LDA on r2SCAN+rVV10 geometries predicts that the 180° domain wall on (100) in polar orthorhombic (Pca21) ZrO2 (with the tetragonal pattern kept and the polar layers in register, strained across the polar axis by +1.5% along a and 0% along b) (remark: not checked against measurements) has an areal energy density of the domain wall of 224.4 mJ/m² and a barrier for rigid one-step wall motion, O staying in its cation tetrahedron of 89.5 mJ/m².

DFT-r2SCAN gives the 180° domain wall on (100) in polar orthorhombic (Pca21) Hf0.5Zr0.5O2 (with the tetragonal pattern kept and the polar layers shifted by half a cell, cations ordered in planes that alternate along c, at -1% biaxial strain across the polar axis) (remark: not checked against measurements) an areal energy density of the domain wall of 441.9 mJ/m², a barrier for rigid one-step wall motion, O staying in its cation tetrahedron of 9.5 mJ/m² and a polarization discontinuity across the wall, O retained in its cation tetrahedron of 110.7 μC/cm2.

DFT-r2SCAN gives the (011) wall between head-to-tail 90° domains in the polar o-phase (Pca21) of HfO2 (a twin that exchanges b and c, by the operation (a,c,-b)) (remark: not checked against measurements) an areal energy density of the domain wall of 616.3 mJ/m², a barrier for rigid one-step wall motion, O staying in its cation tetrahedron of 134.8 mJ/m² and a polarization discontinuity across the wall, O retained in its cation tetrahedron of 73.9 μC/cm2.

RPA@r2SCAN on r2SCAN+rVV10 geometries gives the (10-10)-plane 180° domain wall of wz-ZnS (zigzag polarity inversion boundary (IDB*)) (remark: not checked against measurements; in a short cell, with convergence untested) an areal energy density of the domain wall of 169 mJ/m² and a DW migration barrier (whole wall, one step) of 244.0 mJ/m².

r2SCAN+rVV10 gives the (11-20)-plane 180° domain wall of wz-ZnO (armchair 180° wall, a-lattice strained biaxially by -3%, ⊥ Ps) (remark: not checked against measurements) an areal energy density of the domain wall of 260.5 mJ/m², a DW migration barrier (whole wall, one step) of 200.1 mJ/m², an electric field that suppresses the barrier to collective motion of the entire domain wall at 0 K of 23 MV/cm and a ΔP across the domain wall of 198.0 μC/cm2.